DFT results

| Formula | Symmetry | System | Method | Remark | Result |
|---|---|---|---|---|---|
| Si(111) covered by 1 ML F (one per top Si atom) | - | etch step (*Si)2SiF2 + F(g) → (*Si)SiF3 + *Si• (F• breaking the Si-Si back bond; once the site has reacted with 1 F2), 1.15 nm² cell | HSE06-D3(BJ)//r2SCAN+rVV10 with a ωB97M-V cluster correction | not checked against measurements; an adsorbed atom starts beneath the surface; the path was followed in a higher electronic state | energy of reaction, separated reactants to product -4.19 eV |
| gas-phase reaction Hf(NMe2)3(StBu) → Hf(NMe2)3 + StBu | - | - | r2SCAN-D4//PBE0-D3(BJ) | not checked against measurements | bond dissociation enthalpy at 298 K 384.8 kJ mol⁻¹ |
| a-In2O3 | - | In atom (bonded to 4 O at 2.02 to 2.15 Å), defect-free, quenched sample 2 | LAK on r2SCAN geometries | such values missed their lab check, which had only other elements; a learned potential made the glass | quadrupole coupling constant C_Q of ¹¹⁵In 190 MHz |
| TiSi2 | Fddd | C54 structure, axes b < a < c, in tension along [001], other stresses relaxed | PBEsol | past the first instability in r2SCAN | true tensile stress at 10% strain 25.7 GPa; true tensile stress at 12.5% strain 28.0 GPa; true tensile stress at 15% strain 29.5 GPa; true tensile stress at 17.5% strain 30.8 GPa; true tensile stress at 20% strain 31.7 GPa; true tensile stress at 22.5% strain 31.8 GPa |
| gas-phase dissociation B(OEt) → B + OEt | - | - | ωB97M-V//ωB97X-D3(BJ) | not checked against measurements; a structure keeps a stray imaginary mode | bond dissociation energy (BDE) at 0 K 6.29 eV |
| bare (110) face of molybdenum | - | reaction [C4H9O3P]H* + MoO2Cl2 → [C4H9O3P]MoOCl2(OH)* at a full inhibitor layer of butylphosphonic acid (bound by BuPO3H2 → PC4H10O3* + ½ H2; 5.9 per nm²), 1.54 nm² cell, gas at 10 Pa | transition-state theory on r2SCAN+rVV10 | not checked against measurements; a higher saddle may lie on the way; the adsorbed precursor is ionized, so this holds only at about one per cell; with estimated vibrations | Arrhenius activation energy referenced to the adsorbed state at 400 °C 2.57 eV; log10 of the frequency factor for reaction of the adsorbed molecule in s⁻¹ at 400 °C 11.5; common logarithm of the forward reaction rate coefficient (per second, from the adsorbed state) at 400 °C -7.8 |
| amorphous SiO2 after drying, with 1.4 free OH/nm² and exposed, strained Si centers | - | C atom (bonded to 3 H and Si; C-Si 1.85 Å) of intact adsorbed SiMe3(NMe2), coverage 0.69 per nm² | r2SCAN ΔSCF on r2SCAN+rVV10 geometries | its lab check passed, but had no case like this; one small patch, and a learned potential made the glass; the surface is metastable, as it has a lower form | C 1s XPS binding energy referred to the vacuum level of the surface before adsorption and calibrated to a single measured peak 289.83 eV |
| YPb3 | Pm-3m | r2SCAN structure | HSE06 + Boltzmann transport with a constant mean free path | the same calculation in r2SCAN missed its lab check | ordinary Hall coefficient for ωcτ ≪ 1 at 295 K (RH < 0 for electrons) 2.09 ×10⁻¹⁰ m³/C |
| a-HfO2 with an OH site density of 6.7 sites/nm² | - | reaction [C4H10N]* + HfCp(NMe2)3 → NMe2* + [C4H10N]Hf(C5H5)(NMe2)2 (HfCp(NMe2)3 = (cyclopentadienyl)tris(dimethylamido)hafnium) at a full inhibitor layer of butylamine (bound by BuNH2 + OH* → C4H10N* + H2O; 4.2 per nm²), less one molecule per cell,, 1.19 nm² cell, gas at 10 Pa | transition-state theory on r2SCAN+rVV10 | not checked against measurements; from a constrained structure, not a true saddle; in the adsorbed product the ligand only bridges to the surface; one patch of a glass that a learned potential made; the constraint may raise the top; with estimated vibrations | log10 of the net rate per site in s⁻¹ at 150 °C, ignoring competing reactions -13.7; log10 of the net rate per site in s⁻¹ at 250 °C, ignoring competing reactions -12.5; log10 of the net rate per site in s⁻¹ at 350 °C, ignoring competing reactions -11.6 |
| a-InGaZnO (In:Ga:Zn = 3:1:1) | - | O atom (bonded to 1 Ga and 2 Zn; 1.65 Å from the defect) at interstitial H (charge +1; as a hydroxyl; nearest metals Zn at 2.4 Å, Zn at 2.4 Å, In at 2.6 Å, Zn at 2.8 Å and Zn at 2.9 Å) | LAK on r2SCAN geometries | such values missed their lab check; a learned potential made the glass | ¹⁷O quadrupolar coupling constant C_Q -3.53 MHz |
| a-InGaZnO (In:Ga:Zn = 1:2:1) | - | Ga atom (bonded to 5 O; 3.77 Å from the defect) at an O vacancy (charge 0; the missing O was bonded to 1 In, 2 Ga and 1 Zn; nearest metals Ga at 1.6 Å, In at 1.7 Å, Ga at 2.5 Å, Zn at 2.6 Å and In at 3.8 Å) | r²SCAN | not checked against measurements; a learned potential made the glass; with the core hole its sign may differ | ΔEB(Ga 1s, initial state) with respect to the pristine-film Ga average -0.06 eV; initial-state Ga 1s core-level shift (CLS) from the same atom's binding energy in the pristine structure 0.09 eV |
| bare NiSi(010), in the setting Pnma, whose b is the shortest axis | - | Mo atom (in C5MoO5; bonded to 5 C, and to Si and 2 Ni of the surface) of reacted Mo(CO)6 (split into C5MoO5 (on Ni and Si) and CO (on Ni)), coverage 0.89 per nm² | RPBE ΔSCF on r2SCAN+rVV10 geometries | its lab check passed, but had no case like this; the thin slab distorts; the surface is metastable, as it has a lower form; its calibration, in a metal, may not carry over; other products may be lower; less sure for a transition metal in a compound | Mo 3d5/2 BE (vs. EF, one-point calibration to experiment) 228.12 eV |
| zinc-blende silicon carbide | - | Cu incorporated on the Si sublattice | HSE06 | less sure for a partly filled d or f shell; a charge may not be stable; this method missed its lab check | (-/2-) defect level above the top of the valence band 1.95 eV; (-/2-) defect level below the bottom of the conduction band 0.28 eV |
| cristobalite-like germanium diselenide | #122 | Sn incorporated on the Ge sublattice, with the pure elements as reservoirs | r2SCAN+rVV10 with HSE06 band edges | not checked against measurements | formation energy (EF = Eg/2) -0.17 eV; thermodynamically stable charge state at EF = E_VBM + Eg/2 0.00 e |
| initially bare TiN(100), then modified (N replaced by O: 5.6 per nm²) | - | recoil ejection of O from the surface, kick along the outward normal to the O atom, which has 5 O-Ti bonds to the surface and lies 0.16 Å below the highest atom, 0.71 nm² cell at 0 K | r2SCAN molecular dynamics | not checked against measurements; from the kinematics of one elastic head-on hit from behind, so not a sputtering threshold | minimum incident He ion energy to reach the recoil threshold 14.2 eV; minimum incident Ne ion energy to reach the recoil threshold 9.21 eV; minimum incident Ar ion energy to reach the recoil threshold 11.1 eV; minimum incident Kr ion energy to reach the recoil threshold 16.9 eV; minimum incident Xe ion energy to reach the recoil threshold 23.5 eV; minimum electron kinetic energy needed to reach the recoil threshold 62.4 keV |
| gaseous Mo(OH)2Br2 | - | - | r2SCAN-D4//ωB97X-D3(BJ) | the singlet is spin-contaminated, so the true gap may be twice this | E(singlet) − E(triplet) 41.9 kJ mol⁻¹ |
| (10-10) surface of AlN with one OH group bound to each outermost aluminum atom and one hydrogen atom to each outermost nitrogen atom | - | Cl atom (in Cl3Si; bonded to Si; one of 3 alike) of reacted SiCl4 (split into Cl3Si (on O) and Cl (with no bond to the surface)), coverage 1.08 per nm² | HSE06 ΔSCF on r2SCAN+rVV10 geometries | its lab check passed, but had no case like this; the surface is metastable, as it has a lower form; other products may be lower | Cl 2p3/2 XPS binding energy referred to the vacuum level of the surface before adsorption and calibrated to a single measured peak 204.52 eV |
| a regular O atom near the interface of amorphous SiO2 on amorphous InGaZnO4 | - | 4.3 Å into the amorphous InGaZnO4 from interface 2, total charge +1, reaction: O-H → H on another O, sought towards the channel's middle | r²SCAN | one path at one site in one model; the products have a lower arrangement; not checked against measurements | backward barrier 0.54 eV; total-energy change from initial to final state -0.15 eV |
| adsorbate-free Cu (111) facet | - | C atom (bonded to H and 2 C; one of 3 alike) of intact adsorbed pyridine, coverage 1.14 per nm² | RPBE ΔSCF on r2SCAN+rVV10 geometries | not checked against measurements; a charge-transfer final state, so the main line may lie higher | core-level C 1s binding-energy shift (relative to C bonded to H and 2 C in gaseous pyridine, 1.39 and 1.39 Å from its heavy neighbours, after adding the adsorbate-free surface's work function) -1.05 eV |
| tetragonal YRh2Ge2 | #139 | r2SCAN structure | HSE06 + Boltzmann transport with a constant mean free path | not checked against measurements | transverse ordinary magnetoresistance Δρ/ρ0 (three-axis mean, B × mean free path = 100 T·nm) 0.38 %; transverse ordinary magnetoresistance Δρ/ρ0 (three-axis mean, B × mean free path = 1000 T·nm) 14 %; longitudinal Lorentz-force magnetoresistance Δρ/ρ0 (three-axis mean, B × mean free path = 100 T nm) 0.18 %; longitudinal Lorentz-force magnetoresistance Δρ/ρ0 (three-axis mean, B × mean free path = 1000 T nm) 9.7 % |
| Ge(111), with one F on each top Ge atom | - | etch step (*Ge)3GeF + HF(g) → (*Ge)2GeF2 + *GeH (HF breaking the Ge-Ge back bond), 1.25 nm² cell | HSE06-D3(BJ)//r2SCAN+rVV10 | not checked against measurements; a structure isn't fully relaxed | E_ads = E(surface + reactant) − E(surface) − E(reactant) -0.25 eV; relative energy of the product (separated reactants = 0) 0.72 eV |
| Cr-doped polar orthorhombic ZrO2 (Pca2₁) with Cr on 18.8% of cation sites and charge-compensating vacancies on 4.69% of O sites | - | stress-free, one quasi-random Zr26Cr6O61 cell | PBEsol | not checked against measurements | calculated band gap Eg (counting any defect levels) 0.91 eV |
| cubic BAs | F-43m | vacancy of B, net spin 3 μB at charge 0 and 2 μB at charge -1 | DD-r2SCAN | the spin is unsure; such barriers missed their lab check, and real ones can be far lower | activation barrier for capture of an electron at charge 0, Marcus model 1.70 eV; Marcus activation energy for hole capture by the defect in charge state -1 0.50 eV |
| cubic PdAsSe | #198 | r2SCAN structure | r2SCAN + Boltzmann transport with a constant relaxation time | this method missed its lab check on Hall coefficients for a constant mean free path; the mean Hall coefficient's sign depends on the scattering that is assumed | ordinary Hall coefficient for ωcτ ≪ 1 at 295 K (RH < 0 for electrons) -2.71 ×10⁻¹⁰ m³/C |
| polar orthorhombic (Pca21) Hf0.5Zr0.5O2 with Mg on 6.25% of the cation sites and compensating vacancies on 3.12% of the O sites | - | (111) film at +2% biaxial strain, one quasi-random Hf15Zr15Mg2O62 cell, single domain, axis 1 the long one and 3 along the polarization as counted from fluorite | r²SCAN | not checked against measurements | elastic tensor component C11 263 GPa; elastic tensor component C22 358 GPa; elastic tensor component C33 371 GPa; elastic tensor component C23 113 GPa; elastic tensor component C13 72 GPa; elastic tensor component C12 92 GPa |
| amorphous InGaZnO4 | - | In atom (bonded to 5 O; 3.55 Å from the defect) at interstitial H (charge -1; as a hydroxyl; nearest metals Zn at 2.3 Å, Ga at 2.3 Å, In at 2.6 Å, Ga at 2.7 Å and Ga at 3.2 Å) | r²SCAN | such values missed their lab check, which had only other elements; a learned potential made the glass; it may ionize in a larger cell; metals trap two of the electrons, and in HSE06 such forms are almost never as stable as charge +1; includes a lasting rearrangement of the glass | quadrupole coupling constant C_Q of ¹¹⁵In 251 MHz; EFG asymmetry parameter η 0.77 |
| monoclinic CuAl (001) surface | #12 | outer planes as cut: Al/Al/Al/Cu at depths of 0.0/0.2/0.4/1.7 Å, axes: 12.1 × 4.1 × 6.9 Å | RPBE//rev-vdW-DF2 | not checked against measurements | work function 4.35 eV |
| hexagonal boron nitride | - | Cl in an interstitial position | HSE06 | a lower state may be missing; this method missed its lab check on levels | zero-phonon line energy E_ZPL for capture of an electron by the defect with charge 0 3.70 eV; dFC (electron capture, initial charge state 0) 1.17 eV; average vibrational quantum for electron capture by a centre of charge 0 93 meV; lower limit of the Huang-Rhys parameter for electron capture at q = 0 12.5; classical ΔEb for nonradiative electron capture at charge 0 1.37 eV; emission peak energy for radiative electron capture in charge state 0 2.53 eV |
| wurtzite AlN with Mg on 25% of the cation sites and Ta on 12.5% of the cation sites | - | (0001) film at -2% biaxial strain, one quasi-random Al30Mg12Ta6N48 cell | PBEsol | not checked against measurements | static dielectric constant in the c-plane, strain-clamped 9.30; ε33^S (static) 11.35 |
| single W adatom on a pseudomorphic Nb overlayer two atomic layers thick on W(110) | - | - | r2SCAN+rVV10 | this method missed its lab check on metal adatoms; the added element's arrangement is assumed | adatom binding energy relative to the free atom (negative = bound) -5.308 eV |
| t-phase ZrO2 (space group P42/nmc) with 3.12 cation% Sr and 3.12 cation% Mo | - | stress-free, one quasi-random Zr30SrMoO64 cell | r2SCAN+rVV10 | not checked against measurements | K_VRH 183 GPa; modulus of rigidity (Hill average) 64 GPa |
| SiHCl2/IrSi(011), Si-terminated, axes b < a < c | - | - | rev-vdW-DF2 | some starts fell apart, so it may be short-lived | d_min(Si–Ir), adsorbate Si to surface Ir 2.30 angstrom; d_min(H–Ir), adsorbate H to surface Ir 1.77 angstrom; d_min(Cl–Si), adsorbate Cl to surface Si 2.58 angstrom; largest Cl-Si bond length inside the adsorbate 2.19 angstrom; Si-H bond length of the adsorbed species 1.72 angstrom |